First-principles data

[SevenNet-0 (machine-learned potential)] Co3NiCu [R3m]: lowest q = 0 optical phonon frequency ν_opt (minus sign if imaginary) = 63.94 cm⁻¹
[PBE] NaCl-type AsSn: V/N = 24 Å^3/atom
[PET-OMat-S (machine-learned potential)] HfP [Fm-3m, cubic]: polycrystalline P-wave velocity = 4.957 km/s, isotropic aggregate VS = 2.768 km/s, Debye temperature derived from elastic moduli = 350.4 K
[GFN1-xTB (tight binding)] CuPt-ordered GaInP2 [R3m, rhombohedral]: lowest q = 0 optical phonon frequency ν_opt (minus sign if imaginary) = 53.80 cm⁻¹
[PBE] Bi2Cl2OSe [P-4m2, tetragonal]: effective mass of electrons = 0.29 m₀
[LDA] hcp Ir [P63/mmc, hexagonal]: density of states within about 0.2 eV of the Fermi energy = 1.165 states/eV per atom, average band velocity magnitude at EF = 5.401 10⁵ m/s
[PET-MAD-S 1.6 (machine-learned potential)] InO6Pb2V [P4/mmm, tetragonal]: elastic stiffness constant C44 = 19.84 GPa, Poisson's ratio (Voigt–Reuss–Hill average) = 0.369, polycrystalline P-wave velocity = 5.042 km/s, isotropic aggregate VS = 2.300 km/s, Debye temperature derived from elastic moduli = 328.0 K
[SevenNet-l3i5 (machine-learned potential)] GeHf2O8Si [Pmmm, orthorhombic]: V/N = 11 Å^3/atom